Simulation summary

As incorporated on the N sublattice paired with Mn incorporated on the Ga sublattice ($\mathrm{As_{N}}$–$\mathrm{Mn_{Ga}}$) in wurtzite gallium mononitride (space group P6$_3$mc) (charge 0, spin 2, about C3v symmetry, nucleus: N with 4 Ga at 1.99 to 2.01 Å, 2.54 Å from the atom with the most spin) was studied in HSE06 hybrid DFT, where its nitrogen-14 hyperfine interaction tensor eigenvalue closest to zero equals 1.43 MHz, its nitrogen-14 hyperfine interaction tensor eigenvalue with the middle absolute value equals 1.43 MHz, its largest-magnitude principal value of the ¹⁴N hyperfine tensor equals 2.05 MHz and its core-polarization correction to the ¹⁴N Fermi-contact hyperfine coupling equals -0.15 MHz.